First-principles data

CdHg4S5 [I-4]; DFT (PBEsol); shear modulus (Hill average): 16.05 GPa; Young's modulus (Hill average): 44.24 GPa; elastic constant C11: 77.54 GPa; elastic constant C12: 48.97 GPa; elastic constant C13: 54.80 GPa; elastic constant C33: 71.77 GPa
Ni3PtAu2Cu9 [Cm]; DFT (PBEsol); formation energy: 0.1 eV per atom
Mn6RuPd [Pm-3]; MACE-MPA-0 (machine-learned potential) (remark: not the ground state); formation energy: 0.1 eV per atom
Ga₃BN₃P [Cm, no. 8], external pressure of 3 GPa; r2SCAN meta-GGA; volume: 12 Å³ per atom
chromium tantalum zirconium carbide (Cr₂TaZrC₄) [P2/m, no. 10]; r2SCAN meta-GGA (remark: not the ground state); mean distance from the Zr site to its 6 nearest neighbours: 2.270 Å
scandium titanium iron oxide (ScTi₂FeO₆) [R3, no. 146]; r2SCAN meta-GGA; lattice constant a: 5.166 Å; lattice constant c: 13.87 Å; density: 4.547 g/cm³; mean distance to the nearest neighbour: 1.969 Å
intermetallic Co₄Ru₅ [I4/mmm, no. 139]; SOGGA; density of states within about 0.2 eV of the Fermi level: 1.210 states/eV per atom
intermetallic Ba₂MgAgAl₄ [C2/m, no. 12]; TM; density of states within about 0.2 eV of the Fermi level: 0.690 states/eV per atom
karelianite (vanadium(III) oxide), (112̄0) in-plane biaxial strain of +1%; MS-B86bl; net magnetic moment: 0.8 μB per atom
CuC₂N₃ (copper(I) dicyanamide) [Cmcm, no. 63]; TASK; theoretical band gap: 2.8 eV
211 MAX phase vanadium aluminum carbide, (101̄0) in-plane biaxial strain of +0.75%; SevenNet-l3i5 (machine-learned potential); volume: 12 Å³ per atom
YOI [R-3m]; r²SCAN+D3(BJ); mean electron effective mass: 1.24 electron masses